{"formula": "Sr2PdGa7", "sg": "P-4m2", "xc": "r²SCAN", "absolute value of the nuclear quadrupole coupling constant of palladium [MHz]": 23.3, "highest Pd NQR frequency [MHz]": 6.98}
{"formula": "Na4Ce3TbS8", "sg": "R-3m", "xc": "r²SCAN", "ΔEf [eV/atom]": -2.10}
{"formula": "MnInCrSe3", "sg": "Cmcm", "xc": "r²SCAN", "magnetic moment on the manganese atom [μB]": 3.99, "magnetic moment on the indium atom [μB]": 0.03, "magnetic moment on the chromium atom [μB]": -3.07}
{"formula": "TbNiAl2", "sg": "Cmcm", "xc": "r²SCAN", "⟨q_Bader⟩(Tb) [e]": 1.43, "⟨q_Bader⟩(Ni) [e]": -3.11, "⟨q_Bader⟩(Al) [e]": 0.84}